Calculations on an O atom (bonded to 1 Ga and 2 Zn; 3.73 Å from the defect) at an O vacancy (charge +2; the missing O was bonded to 2 In and 1 Zn; nearest metals In at 2.2 Å, In at 2.4 Å, Zn at 2.6 Å, Zn at 3.7 Å and Zn at 3.7 Å) in a-InGaZnO₄ (low density, 5.53 g/cc) with HSE06 on r2SCAN geometries (remark: such values missed their lab check; a learned potential made the glass) yield a ¹⁷O quadrupolar coupling constant C_Q of 5.40 MHz.